First-principles data

## LiNi₂N (space group P4/mmm)
r²SCAN results
D_calc: 4.33 g cm⁻³
formation energy ΔEcp relative to the most competing phases: 92 meV per atom
cohesive energy Ec: 4.05 eV/atom
Fermi-level density of states: 0.39 per eV per atom

## GaGe₂IBr₆ (space group P1̄)
r2SCAN+D4 results
calculated VBM–CBM gap: 2.80 eV